Formula & Space group & System & Functional & Energy of substitution [eV] \\
\hline
Al$_2$MgSe$_4$ & #111 & In-for-Al substitution (InAl), site fraction 1/8 & PET-MAD-S 1.6+D3(BJ) (machine-learned potential) & 0.78 \\